Calculated properties

V3N2 (vanadium nitride) (space group R-3c), neutral interstitial N, 40-atom cell / r²SCAN+rVV10 / DOS near EF (about ±0.4 eV): 0.664 states/eV per atom